{"compound": "(111)-oriented YRu2B2 surface", "space_group": "Fddd, no. 70", "method": "RPBE", "remark": "on (111), with the saddle 0.45 eV below the gas", "dissociative adsorption barrier of gas-phase H2O (RPBE) [eV]": 0.00}
{"compound": "Fe3Rh4Si", "space_group": "I4/mmm, no. 139", "method": "r2SCAN meta-GGA", "elastic shear modulus [GPa]": 88, "Young's modulus (Y) [GPa]": 233}
{"compound": "Pb2CoWO6", "space_group": "C2/m, no. 12", "method": "r2SCAN+U", "elastic shear modulus [GPa]": 44, "Young's modulus (Y) [GPa]": 121}
{"compound": "(31-1)-oriented Zr2Nb2C3 surface", "space_group": "C2/m, no. 12", "method": "r2SCAN meta-GGA", "remark": "on (31−1), next to Nb and Zr", "r2SCAN energy of H2O fragments coadsorbed on neighboring sites [eV]": -2.47}
{"compound": "LaOsGe3", "space_group": "I4mm", "method": "r2SCAN meta-GGA", "magnetization M [μB per atom]": 0.00}
{"compound": "Na2Sn4O9", "space_group": "P-3c1, no. 165", "method": "QSGW with the vertex", "vertex-corrected QSGW band gap [eV]": 5.06, "lowest direct QP bandgap (QSGW incl. vertex correction) [eV]": 5.15}
{"compound": "(110)-oriented MgTiAu2 surface", "space_group": "Fm-3m, no. 225", "method": "r2SCAN meta-GGA", "WF [eV]": 4.09}
{"compound": "NaZr3Te6", "space_group": "P-3m1", "method": "rev-vdW-DF2", "mass density [g/cm3]": 6.06, "energy relative to competing phases [meV atom⁻¹]": -2, "density of states at the Fermi level [per eV per atom]": 0.38}
{"compound": "AgCuHgSiSe4", "space_group": "I-4, no. 82", "system": "Si-site B (BSi)", "method": "the study of a defect (r2SCAN, against HSE06's band edges)", "defect formation energy (DFE) with EF at the center of the band gap, under defect-favoring growth conditions [eV]": 1.06}
{"compound": "Au8Sc7NbS16", "space_group": "C2/m, no. 12", "method": "r2SCANh", "calculated bandgap energy [eV]": 0.99}
{"compound": "MnZn2", "space_group": "I4_1/amd, no. 141", "method": "r2SCAN meta-GGA", "enthalpy of formation [eV per atom]": -0.09}
{"compound": "(101)-oriented Ti2Ge surface", "space_group": "I4/mcm, no. 140", "method": "RPBE", "adsorption energy of intact H2O (RPBE) [eV]": -0.76}